Calculated properties

Q: What does WC give for Al₃CuPd₄ [P4/mmm]?
A: The computed band gap is 0.00 eV.

Task: estimate the r2SCAN result for Cd₂Cl₂F₄InTl [I4mm] (pressure: 1 GPa) (remark: without LO-TO splitting).
Answer: highest zone-center phonon 423 cm-1

Q: What does r2SCAN give for Rb2CaMgAs2 [P-4m2] (remark: doubtful)?
A: The hole mass (harmonic mean over directions) is 1.790 m_e.

Q: What does PET-OMAD-S (machine-learned potential) give for CaMgSi₃ [Pmn2₁]?
A: The formation energy is -0.11 eV/atom.

Task: estimate the PBEsol result for half-Heusler FeTeTi (remark: without LO-TO splitting).
Answer: highest zone-center phonon 273 cm-1

Q: What does HISS+SOC give for Cd3Be2S4Te [R3m]?
A: The computed band gap is 1.96 eV.

Q: What does PET-OMat-S (machine-learned potential) give for As₂Ga₄PSb [P-4m2]?
A: The formation energy is -0.27 eV/atom.

Task: estimate the LC-ωPBE result for ordered Na₂Se₀.₂₅S₀.₇₅ [Pm-3m].
Answer: computed band gap 8.19 eV

Q: What does PBEsol give for Au₂Ba₃Br₂O₄Sr [Cm]?
A: The lowest optical phonon at the zone centre (negative if imaginary) is 40.48 cm⁻¹, the mean electronic relative permittivity is 3.964 and the long-wavelength refractive index (mean over directions) is 1.991.

Q: What does r2SCAN+SOC give for CaIrSn [P4/nmm] (+1.5% biaxial strain in the (001) plane)?
A: The volume is 23.6 Å³/atom.

Task: estimate the HISS result for BrCsH₂Sn [Cm].
Answer: volume 29.9 Å³/atom

Q: What does vdW-DF-cx give for dhcp copper?
A: The density of states within about 0.2 eV of the Fermi level is 0.299 states/eV per atom and the energy relative to the fcc structure is 3.01 meV/atom.